Simulation summary

At the DFT (LDA) level, rhombohedral Ta₂GaC [R3̄m] shows a volume per atom of 13.9 Å3/atom.
At the r2SCAN+rVV10 level, tetragonal SnSi₇C₈ [P4̄m2] shows a volume per atom of 10.9 Å3/atom.
At the GAM level, monoclinic Ba₄AlGaTe₈ [Pm] shows a volume per atom of 40.4 Å3/atom.
At the SCAN+rVV10 level, trigonal Hf₂SSe₂Te [P3m1] shows a volume per atom of 25.6 Å3/atom.
At the EAM (force field) level, beta1-Cu₃Al (uniaxial [111] strain of -1.5%) shows a volume per atom of 11.2 Å3/atom.
At the GFN1-xTB (tight binding) level, InAl3As4 [Pmm2] shows a volume per atom of 22.6 Å3/atom.
At the BEEF-vdW level, rhombohedral In₃Al₂AsSb₄ [R3m] shows a volume per atom of 33.1 Å3/atom.
According to WC, CaLaFe2C2 [Imma] has a volume per atom of 16.1 Å3/atom.